First-principles data

r2SCAN+rVV10 predicts that a surface Mo atom (bonded to 10 Mo, and to C of the adsorbate; 0.1 Å above the adsorbate-free surface's top heavy atom) beside intact adsorbed CF2 on adsorbate-free Mo(110) (adsorbed at an areal density of 0.89/nm²) (remark: at best metastable, as a reacted form is lower) has a shortest Mo–Mo bond length of 2.66 angstrom, a longest Mo–Mo bond length of 3.19 angstrom and a Mo–C bond length to the adsorbate of 2.06 angstrom.